Formula; System; Functional; Shortest adsorbate-to-substrate N–Ru bond distance [Å]; N–H bond length in the adsorbate [Å]
NH3 adsorbed on Ru(0001) precovered with 5.9 Cl per nm²; 1.02 nm² cell; rev-vdW-DF2; 2.19; 1.03